Te-substituted Pca2₁ Hf0.5Zr0.5O2, 6.25% of cation sites, zero stress, single Hf15Zr15Te2O64 SQS cell, homogeneous polarization switching with polar and spacer layers interchanged
functional: r²SCAN
remark: the same calculation in r2SCAN+rVV10 missed its lab check; another path to the same state is lower; real films switch at far lower fields
forward intrinsic coercive field (maximum-slope estimate from the switching path): 13.0 MV/cm
intrinsic coercive field from the maximum slope of the switching path, backward: 12.1 MV/cm

4-layer stack of InSe in AbbA BaaB AccA CaaC stacking, stacking sequence read from the bottom up, capital letters denote anions
functional: optB86b-vdW
remark: not checked against measurements
cell parameter a (kept at the isolated-layer value): 4.022 Å
interlayer binding energy E_b per interface: 18.61 meV Å⁻²
change in electrostatic potential from the bottom vacuum to the top vacuum: -7.1 mV
out-of-plane polarization P_2D (positive upward): -0.063 pC/m

post-reaction complex for the gas-phase ligand metathesis IrCl3 + Al(CH3)3 → Ir(CH3)Cl2 + Al(CH3)2Cl, total spin 1
functional: ωB97X-D3(BJ)
entropy change from the isolated reactants at 298 K and 1 bar: -188.9 J/(mol K)
Ir–Al distance for the extra bond between the two reactants: 2.52 Å
Mayer bond order for the additional inter-reactant Ir-Al bond: 0.29
Ir–C distance for the extra bond between the two reactants: 2.15 Å
Mayer bond order for the additional inter-reactant Ir-C bond: 0.61
Cl–Al distance for the extra bond between the two reactants: 2.19 Å

a-InGaZnO4 obtained at a quenching rate of 270 K ps⁻¹, O atom (neighbours Zn at 1.85 Å (which has 3 O), In at 2.03 Å (4 O), In at 2.22 Å (6 O); 3.19 Å from the defect) at an O vacancy (charge +2; the missing O was bonded to 2 In and 1 Zn; nearest metals Zn at 2.0 Å, In at 2.0 Å, In at 2.6 Å, Ga at 3.1 Å and Ga at 3.2 Å)
functional: r2SCAN ΔSCF
remark: not checked against measurements; a learned potential made the glass; without the cell's charged background, about 0.2 eV higher per unit of positive charge
O 1s binding energy relative to the average for oxygen in the defect-free film: 0.08 eV

Al1 Mo3 (Pm-3n), chlorine substituting for aluminum
functional: r²SCAN
point-defect relaxation volume from a 216-site supercell calculation: 2.4 Å3
nearest defect atom–Mo distance: 2.44 Å
off-center displacement of the Cl defect atom: 0.44 Å

SiH(GeH3)F-H + OH⁻ (aqueous Si-H cleavage, SiGe cluster model), 3 additional explicit H₂O, etchant at 1 mol L⁻¹, associative reaction path
functional: r2SCAN-D4/SMD//B3LYP-D4
remark: this method missed its lab check; in ωB97M-V/SMD it lies below a neighboring minimum, so is no barrier from that side
G_rel of the 3rd TS (H transfer, T = 25 °C, zero at separated reactants): -2.2 kJ/mol

Al(111) with 0.9 Br per nm² on its terrace, etch step *AlBr + *Br → AlBr2(g) (the Al is an adatom, and takes Br from the terrace), 1.10 nm² cell
functional: r2SCAN+rVV10
remark: not checked against measurements; the saddle may be that of another motion
reaction barrier: 0.05 eV
reverse activation energy from the adsorbed products: 0.36 eV

F4 Zr1 (P21/c)
functional: rev-vdW-DF2
remark: not checked against measurements
ΔG_f(200 °C) from Zr(s) and F2(g, 1 bar), harmonic approximation: -3.494 eV/atom
ΔG_f(300 °C) from Zr(s) and F2(g, 1 bar), harmonic approximation: -3.426 eV/atom
ΔG_f(400 °C) from Zr(s) and F2(g, 1 bar), harmonic approximation: -3.360 eV/atom

atomic I adsorbed on Si/Ti-terminated Ti5Si3(0001)
functional: rev-vdW-DF2
remark: the program warned about an electronic state
shortest interfacial I–Ti bond, adsorbate I to surface Ti: 2.86 Å

Ti (P63/mmc), C_i at the I2 fault lying in the (0001) plane
functional: PBEsol on r2SCAN geometries
remark: not checked against measurements; may be too low, as whole planes slid
defect–fault interaction energy at the energetically preferred fault site, negative if attractive: -0.171 eV

SiBr2CH3 adsorbed on Si-terminated HfSi(210) (axes b < c < a)
functional: optB88-vdW//rev-vdW-DF2
remark: the same calculation in rev-vdW-DF2 missed its lab check
E_f (vs. CH4(g), SiH4(g), HBr(g), H2(g)): -3.46 eV

HfO2:Ba (3.12 cat%) in the monoclinic P21/c phase with compensating V_O on 1.56% of sites, epitaxially strained to the (111) plane of the polar phase at +3% biaxial strain, in its own lowest-energy orientation, single Hf31BaO63 SQS
functional: GGA-PBEsol
remark: not checked against measurements
direction-averaged clamped-strain static permittivity: 19.7
static κ normal to the film at fixed strain, with the long axis about 55° and the 2-fold axis about 55° off the film normal and the normal in the obtuse angle: 20.3
average high-frequency dielectric constant ε_∞: 5.06
lowest eigenvalue of the clamped static dielectric tensor: 16.0
intermediate principal static dielectric constant at constant strain: 20.7
largest principal static dielectric constant at fixed strain: 22.3